Calculations on the Σ21 (541)[-111] symmetric tilt grain boundary in CsCl-type RhAl with r2SCAN + Landauer transport (remark: this method missed its lab check on pure metals' clean boundaries) yield an area-specific resistance of 3.74 fΩ m², an average probability of electron reflection of 61.0 % and a specific Landauer conductance (per unit area) of 0.1633 ×10¹⁵ S/m².
Calculations on the Σ9 (110)/(-7-78)[1-10] asymmetric tilt grain boundary in bcc Mo with r2SCAN + Landauer transport (remark: this method missed its lab check; may not be converged) yield an area-specific resistance of 1.02 fΩ m², an average electron reflection coefficient, incident from the (110) grain of 53.7 %, an average electron reflection coefficient, incident from the (-7-78) grain of 55.6 % and a specific Landauer conductance (per unit area) of 0.5362 ×10¹⁵ S/m².
With PBEsol + spin-orbit coupling + Landauer transport, we obtain for the fault with a displacement of approximately [0.65 -0.65 0.5] that started as the 1/2[1 -1 1] antiphase boundary on the (1 1 0) plane of CsCl-type OsAl (remark: the same calculation in r2SCAN missed its lab check on pure metals' clean boundaries; it slid to another displacement vector as it relaxed) an area-specific resistance of 1.60 fΩ m², an average probability of electron reflection of 66.5 % and a specific Landauer conductance (per unit area) of 0.4155 ×10¹⁵ S/m².
Calculations on the Σ43 (335)[1-10] symmetric tilt grain boundary in fluorite NiSi2 with LAK + Landauer transport (remark: the same calculation in r2SCAN missed its lab check on pure metals' clean boundaries) yield an area-specific resistance of 4.25 fΩ m², an average probability of electron reflection of 69.7 % and a specific Landauer conductance (per unit area) of 0.1640 ×10¹⁵ S/m².
With LAK + Landauer transport, we obtain for the fcc Ir Σ11[1-10](332) STGB (remark: the same calculation in r2SCAN missed its lab check) an area-specific resistance of 0.516 fΩ m², an average probability of electron reflection of 49.4 % and a specific Landauer conductance (per unit area) of 0.9576 ×10¹⁵ S/m².
Calculations on the (314) twin boundary in C11b WSi2 with PBEsol + Landauer transport (remark: the same calculation in r2SCAN missed its lab check on pure metals' clean boundaries; may not be converged; sensitive to the cell, as the crystal has few channels) yield an area-specific resistance of 7.84 fΩ m², an average probability of electron reflection of 55.5 % and a specific Landauer conductance (per unit area) of 0.07080 ×10¹⁵ S/m².
Calculations on the N-terminated rock-salt TiN(111) / bcc Mo(110) junction (lowest layer listed first, 9 and 10 surface cells matched, strain within 0.7%, close-packed rows parallel) with PBEsol + Landauer transport (remark: the same calculation in r2SCAN missed its lab check on sharp joins of pure metals; an idealized interface) yield an area-specific resistance of 1.27 fΩ m², an average electron reflection probability R from the lower TiN side of 63.3 %, a mean electron reflectance for downward incidence from the upper Mo of 59.4 % and a specific Landauer conductance (per unit area) of 0.4846 ×10¹⁵ S/m².
Calculations on the (22-41)[1-100] symmetric tilt grain boundary in hcp Hf with r2SCAN + Landauer transport (remark: this method missed its lab check; may depend on the cell's size) yield an area-specific resistance of 1.11 fΩ m², an average probability of electron reflection of 36.6 % and a specific Landauer conductance (per unit area) of 0.3285 ×10¹⁵ S/m².
With PBEsol + Landauer transport, we obtain for the Σ77 (645)[11-2] symmetric tilt grain boundary in fcc Al (remark: the same calculation in r2SCAN missed its lab check) an area-specific resistance of 0.299 fΩ m², an average probability of electron reflection of 30.5 % and a specific Landauer conductance (per unit area) of 1.022 ×10¹⁵ S/m².
Calculations on the Σ17 (530)[001] symmetric tilt grain boundary in rock-salt TiN with PBEsol + Landauer transport (remark: the same calculation in r2SCAN missed its lab check on pure metals' clean boundaries) yield an area-specific resistance of 0.855 fΩ m², an average probability of electron reflection of 51.3 % and a specific Landauer conductance (per unit area) of 0.6004 ×10¹⁵ S/m².
With LAK + Landauer transport, we obtain for the Cu-Cu contact between fcc (111) faces with interfacial Si at 3 at/nm² (bottom-up stacking order, aligned close-packed rows, the two electrodes twinned with respect to each other) (remark: the same calculation in r2SCAN missed its lab check on sharp joins of pure metals; an idealized interface) an area-specific resistance of 0.147 fΩ m², an average probability of electron reflection of 14.1 % and a specific Landauer conductance (per unit area) of 0.9600 ×10¹⁵ S/m².
With LDA + Landauer transport, we obtain for the fcc Cu(111) / CsCl-type RuAl(110) junction (listed from the bottom up, matched at 12:5 surface cells, strained by up to 1.9%, each crystal's close-packed rows turned from the last one's by 5°) (remark: the same calculation in r2SCAN missed its lab check on sharp joins of pure metals; an idealized interface; its magnetic state is unsure) an area-specific resistance of 0.974 fΩ m², a mean electron reflectance for upward incidence from the lower Cu of 50.1 %, a mean backscattering probability for electrons from the upper RuAl of 58.5 % and a specific Landauer conductance (per unit area) of 0.5573 ×10¹⁵ S/m².
With PBEsol + Landauer transport, we obtain for the Σ9 (111)/(-1-15)[1-10] asymmetric tilt grain boundary in rock-salt HfN (remark: the same calculation in r2SCAN missed its lab check on pure metals' clean boundaries; a lower structure may exist) an area-specific resistance of 1.82 fΩ m², an average electron reflection coefficient, incident from the (111) grain of 68.9 %, an average electron reflection coefficient, incident from the (-1-15) grain of 66.2 % and a specific Landauer conductance (per unit area) of 0.3718 ×10¹⁵ S/m².
With PBEsol + Landauer transport, we obtain for the asymmetric 46.4° grain boundary (12 -11 5)/(16 -3 -5) (Σ29) in fcc Rh (remark: the same calculation in r2SCAN missed its lab check) an area-specific resistance of 0.426 fΩ m², an average electron reflection coefficient, incident from the (12 -11 5) grain of 48.5 %, an average electron reflection coefficient, incident from the (16 -3 -5) grain of 50.6 % and a specific Landauer conductance (per unit area) of 1.163 ×10¹⁵ S/m².
With LAK + Landauer transport, we obtain for the hcp Ru(0001) / Ca-terminated CrB-type CaSi(010) junction (listed from the bottom up, matched at 6:2 surface cells, strained by up to 2%, close-packed rows parallel) (remark: the same calculation in r2SCAN missed its lab check on sharp joins of pure metals; an idealized interface; may not be converged; sensitive to the cell, as the crystal has few channels; a lower structure may exist) an area-specific resistance of 15.7 fΩ m², a mean electron reflectance for upward incidence from the lower Ru of 97.2 %, a mean backscattering probability for electrons from the upper CaSi of 55.5 % and a specific Landauer conductance (per unit area) of 0.04867 ×10¹⁵ S/m².
Calculations on the (121) twin–matrix interface in NiSi (structure type MnP) with LAK + Landauer transport (remark: the same calculation in r2SCAN missed its lab check on pure metals' clean boundaries) yield an area-specific resistance of 1.69 fΩ m², an average probability of electron reflection of 49.8 % and a specific Landauer conductance (per unit area) of 0.2953 ×10¹⁵ S/m².
With LAK + Landauer transport, we obtain for the hcp Ru(0001) / Ta-terminated CuAl2-type Ta2Si(110) junction (listed from the bottom up, matched at 13:4 surface cells, strained by up to 1.8%, each crystal's close-packed rows turned from the last one's by 15°) (remark: the same calculation in r2SCAN missed its lab check on sharp joins of pure metals; an idealized interface; may not be converged; a lower structure may exist) an area-specific resistance of 3.31 fΩ m², a mean electron reflectance for upward incidence from the lower Ru of 87.5 %, a mean backscattering probability for electrons from the upper Ta2Si of 51.0 % and a specific Landauer conductance (per unit area) of 0.2089 ×10¹⁵ S/m².
Calculations on the asymmetric 45° grain boundary (-3 0 -1)/(5 -3 4) in C11b MoSi2 with LAK + Landauer transport (remark: the same calculation in r2SCAN missed its lab check on pure metals' clean boundaries; sensitive to the cell, as the crystal has few channels; a form of nearly equal energy has another resistance) yield an area-specific resistance of 35.3 fΩ m², an average electron reflection coefficient, incident from the (-3 0 -1) grain of 78.5 %, an average electron reflection coefficient, incident from the (5 -3 4) grain of 79.5 % and a specific Landauer conductance (per unit area) of 0.02238 ×10¹⁵ S/m².
Calculations on the bcc W(110) / Pd3Si-terminated Fe2P-type Pd2Si(0001) junction (listed from the bottom up, matched at 21:4 surface cells, strained by up to 1.9%, each crystal's close-packed rows turned from the last one's by 14°) with PBEsol + spin-orbit coupling + Landauer transport (remark: the same calculation in r2SCAN missed its lab check on sharp joins of pure metals; an idealized interface; may not be converged) yield an area-specific resistance of 3.32 fΩ m², a mean electron reflectance for upward incidence from the lower W of 74.0 %, a mean backscattering probability for electrons from the upper Pd2Si of 58.2 % and a specific Landauer conductance (per unit area) of 0.1990 ×10¹⁵ S/m².
Calculations on the bcc Mo(110) / about 10 Å of melt-quenched MoO2 / bcc Mo(110) junction (mean of 3 small samples, listed from the bottom up, close-packed rows parallel) with r2SCAN + Landauer transport (remark: this method missed its lab check on sharp joins of pure metals; a learned potential made the glass; the film has reacted with the leads) yield an area-specific resistance of 17.8 fΩ m².
Calculations on the fcc Cu(111) / 6.8 N atoms per nm² / hcp Ru(0001) junction (listed from the bottom up, matched at 13:12 surface cells, strained by up to 1.4%, each crystal's close-packed rows turned from the last one's by 16°) with PBEsol + Landauer transport (remark: the same calculation in r2SCAN missed its lab check on sharp joins of pure metals; an idealized interface) yield an area-specific resistance of 1.12 fΩ m², a mean electron reflectance for upward incidence from the lower Cu of 51.5 %, a mean electron reflectance for downward incidence from the upper Ru of 68.7 % and a specific Landauer conductance (per unit area) of 0.5382 ×10¹⁵ S/m².
With LAK + Landauer transport, we obtain for the fcc Cu(111) / AlAu2-terminated P21/m AuAl(101) junction (listed from the bottom up, matched at 11:2 surface cells, strained by up to 2.1%, each crystal's close-packed rows turned from the last one's by 7°) (remark: the same calculation in r2SCAN missed its lab check on sharp joins of pure metals; an idealized interface) an area-specific resistance of 0.941 fΩ m², a mean electron reflectance for upward incidence from the lower Cu of 60.4 %, a mean backscattering probability for electrons from the upper AuAl of 23.0 % and a specific Landauer conductance (per unit area) of 0.4426 ×10¹⁵ S/m².
With LAK + Landauer transport, we obtain for the C11b MoSi2(110) / C11b WSi2(110) junction (bottom-up layer order, up to 0.2% applied strain, close-packed rows parallel) (remark: the same calculation in r2SCAN missed its lab check on sharp joins of pure metals; an idealized interface; sensitive to the cell, as the crystal has few channels) an area-specific resistance of 2.31 fΩ m², an average electron reflection probability R from the lower MoSi2 side of 13.0 %, a mean backscattering probability for electrons from the upper WSi2 of 29.1 % and a specific Landauer conductance (per unit area) of 0.09123 ×10¹⁵ S/m².
With LAK + Landauer transport, we obtain for the Ta-terminated rock-salt TaN(111) / CsCl-type RuAl(110) junction (stacking from bottom to top, 12:8 coincidence cell, strain ≤ 2.2%, close-packed rows rotated by 8° from one crystal to the next) (remark: the same calculation in r2SCAN missed its lab check on sharp joins of pure metals; an idealized interface; may not be converged) an area-specific resistance of 2.92 fΩ m², an average electron reflection probability R from the lower TaN side of 83.3 %, a mean backscattering probability for electrons from the upper RuAl of 79.4 % and a specific Landauer conductance (per unit area) of 0.2782 ×10¹⁵ S/m².
With PBEsol + Landauer transport, we obtain for the asymmetric 71° grain boundary (0 -1 1)/(2 -3 1) in δ-Ni2Si (remark: the same calculation in r2SCAN missed its lab check on pure metals' clean boundaries) an area-specific resistance of 1.23 fΩ m², an average electron reflection coefficient, incident from the (0 -1 1) grain of 43.3 %, an average electron reflection coefficient, incident from the (2 -3 1) grain of 45.7 % and a specific Landauer conductance (per unit area) of 0.3633 ×10¹⁵ S/m².
Calculations on the Σ9 (110) twist grain boundary in bcc W with r2SCAN + Landauer transport (remark: this method missed its lab check) yield an area-specific resistance of 1.92 fΩ m², an average probability of electron reflection of 60.6 % and a specific Landauer conductance (per unit area) of 0.3163 ×10¹⁵ S/m².
With r2SCAN + Landauer transport, we obtain for the B20 CoSi(001)/O/B20 CoSi(001) junction with 15.6 O atoms/nm² (sequence from the lowest layer up, close-packed atomic rows parallel to each other) (remark: this method missed its lab check on sharp joins of pure metals; an idealized interface; sensitive to the cell, as the crystal has few channels; a lower structure may exist) an area-specific resistance of 353 fΩ m², an average probability of electron reflection of 95.9 % and a specific Landauer conductance (per unit area) of 0.002715 ×10¹⁵ S/m².
With PBEsol + Landauer transport, we obtain for the L12 Al3Sc(111)/L12 Al3Sc(111) interface with 8.1 × 10¹⁴ C atoms/cm² (stack given from the bottom upwards, close-packed rows parallel, two leads in alignment) (remark: the same calculation in r2SCAN missed its lab check on sharp joins of pure metals; an idealized interface; a lower structure may exist) an area-specific resistance of 1.98 fΩ m², an average probability of electron reflection of 51.9 % and a specific Landauer conductance (per unit area) of 0.2626 ×10¹⁵ S/m².
Calculations on the (22-41)[1-100] symmetric tilt grain boundary in hcp Re with PBEsol + spin-orbit coupling + Landauer transport (remark: the same calculation in r2SCAN missed its lab check; a lower structure may exist) yield an area-specific resistance of 1.09 fΩ m², an average probability of electron reflection of 51.1 % and a specific Landauer conductance (per unit area) of 0.4680 ×10¹⁵ S/m².
Calculations on the hcp Ru(0001) / 3 atomic planes of O-terminated rutile RuO2(100) / hcp Ru(0001) junction (listed bottom to top, 12:5:12 surface-cell match, strain ≤ 3%, close-packed rows parallel) with PBEsol + Landauer transport (remark: the same calculation in r2SCAN missed its lab check on sharp joins of pure metals; an idealized interface; a layer is distorted or partly rebuilt; a lower structure may exist) yield an area-specific resistance of 1.05 fΩ m², an average probability of electron reflection of 64.2 % and a specific Landauer conductance (per unit area) of 0.6095 ×10¹⁵ S/m².
Calculations on the asymmetric 61.9° grain boundary (1 -5 5)/(-7 -1 1) (Σ17) in CsCl-type NiAl with PBEsol + Landauer transport (remark: the same calculation in r2SCAN missed its lab check on pure metals' clean boundaries) yield an area-specific resistance of 0.721 fΩ m², an average electron reflection coefficient, incident from the (1 -5 5) grain of 43.6 %, an average electron reflection coefficient, incident from the (-7 -1 1) grain of 41.0 % and a specific Landauer conductance (per unit area) of 0.5864 ×10¹⁵ S/m².
With LAK + Landauer transport, we obtain for the hcp Ru(0001) / hcp Ru(0001) interface with 12.3 N atoms per nm² inserted (sequence from the lowest layer up, close-packed atomic rows parallel to each other) (remark: the same calculation in r2SCAN missed its lab check on sharp joins of pure metals; an idealized interface) an area-specific resistance of 1.17 fΩ m², an average probability of electron reflection of 66.7 % and a specific Landauer conductance (per unit area) of 0.5685 ×10¹⁵ S/m².